Formula & Symmetry & Theory & Result \\
\hline
δ-Al$_3$Ni$_2$ & - & DFT (r2SCAN) & V/N 14 Å3/atom \\
Ra2YTaO6 & Fm-3m & DFT (r2SCAN) & magnetization M 0.0 μB/atom \\